Computed values

| crystal | space group | method | remark | shear modulus (Hill average) [GPa] | Young's modulus (Hill average) [GPa] | elastic constant C11 [GPa] | elastic constant C12 [GPa] | elastic constant C13 [GPa] | elastic constant C33 [GPa] |
|---|---|---|---|---|---|---|---|---|---|
| CoAl7 | P-6m2 | EAM (force field) | doubtful: it relaxed to a cell whose proportions differ from the given one's by over 8% | 30.02 | 80.46 | 145.8 | 74.04 | 53.38 | 113.8 |